{"compound": "HfRh2Ir", "space_group": "P4/mmm", "method": "r2SCAN", "volume-normalized absorption cross section of a small nanosphere in water (400–700 nm) [μm²/μm³]": 12, "volume-normalized absorption cross section of a small nanosphere in water (700–1350 nm) [μm²/μm³]": 3.7}
{"compound": "Ag5Al", "space_group": "Pmmn", "method": "r2SCAN", "interband part of Im ε(ω) at a photon energy of 0.5 eV": 82, "interband part of Im ε(ω) at a photon energy of 0.75 eV": 33, "interband part of Im ε(ω) at a photon energy of 1 eV": 16, "interband part of Im ε(ω) at a photon energy of 1.25 eV": 8.4, "interband part of Im ε(ω) at a photon energy of 1.5 eV": 5.0, "interband part of Im ε(ω) at a photon energy of 2 eV": 3.7}
{"compound": "LaBiO2Cl2", "space_group": "P4mm", "method": "r2SCAN shifted to the HSE06 gap + spin-orbit coupling", "real part of the refractive index at 589 nm with the electric field perpendicular to c": 2.32, "refractive index n in the crystallographic c direction at λ = 589 nm": 2.20}
{"compound": "C7H6CuN4", "space_group": "Cmcm", "method": "r2SCAN+rVV10 shifted to the HSE06 gap", "direct-transition absorption onset at α = 1 × 10⁴ cm⁻¹ [eV]": 3.78, "theoretical absorption onset relative to the band gap [eV]": 0.01, "direct-transition absorption onset at α = 10 × 10⁴ cm⁻¹ [eV]": 3.78, "direct contribution to the absorption coefficient at 589 nm [per μm]": 0.00, "ideal PCE at 0.5 μm absorber thickness (direct transitions only) [%]": 0.3}
{"compound": "La2RuRh3P4", "space_group": "P-4m2", "method": "r2SCAN", "number of electrons in occupied 4d states per Rh atom": 8.2, "barycentre of the filled part of the Rh 4d band referenced to the Fermi energy [eV]": -3.41, "number of electrons in occupied 3p states per P atom": 3.5, "barycentre of the filled part of the P 3p band referenced to the Fermi energy [eV]": -4.57}
{"compound": "KNaO", "space_group": "P4/nmm", "method": "r2SCAN shifted to the HSE06 gap", "real part of the refractive index at 589 nm with the electric field perpendicular to c": 1.70, "refractive index n in the crystallographic c direction at λ = 589 nm": 1.73}
{"compound": "Mn2Rh4GaAl", "space_group": "P4/mmm", "method": "r2SCAN", "Mn 3d projected DOS at the Fermi level (states/eV per Mn atom)": 0.29, "Rh 4d projected DOS at the Fermi level (states/eV per Rh atom)": 0.66, "Ga 4s projected DOS at the Fermi level (states/eV per Ga atom)": 0.028, "Ga 4p projected DOS at the Fermi level (states/eV per Ga atom)": 0.14, "Al 3p projected DOS at the Fermi level (states/eV per Al atom)": 0.13}
{"compound": "Ta2VRh5", "space_group": "Pbam", "method": "r2SCAN", "absolute value of the spin moment μS at the V site (SOC included) [μB]": 1.37}
{"compound": "ScGaO3", "space_group": "P63cm", "method": "r2SCAN", "Vzz at the Ga nucleus [×10²¹ V/m²]": -7.49, "gallium electric field gradient (EFG) asymmetry parameter": 0.07, "abs(CQ) for Ga [MHz]": 31.0, "highest ν_NQR(Ga) [MHz]": 15.5}
{"compound": "Ca2PdGa6", "space_group": "C2/m", "method": "r2SCAN", "Ca 3d projected DOS at the Fermi level (states/eV per Ca atom)": 0.31, "Pd 4d projected DOS at the Fermi level (states/eV per Pd atom)": 0.25, "Ga 4s projected DOS at the Fermi level (states/eV per Ga atom)": 0.068, "Ga 4p projected DOS at the Fermi level (states/eV per Ga atom)": 0.24}
{"compound": "C3H8O6P2Zn", "space_group": "P21/c", "method": "r2SCAN+rVV10 shifted to the HSE06 gap", "refractive index for 589 nm light polarised parallel to the b-axis": 1.61, "refractive index at 589 nm at 52° to the c axis": 1.61, "index of refraction at 27° to the a-axis for a wavelength of 589 nm": 1.62}
{"compound": "Ta2NbMoB4", "space_group": "Amm2", "method": "r2SCAN", "shortest B–B distance [angstrom]": 1.87, "first-neighbor distance r(Mo–B) [angstrom]": 2.37, "first-neighbor distance r(Ta–B) [angstrom]": 2.37, "first-neighbor distance r(Nb–B) [angstrom]": 2.39}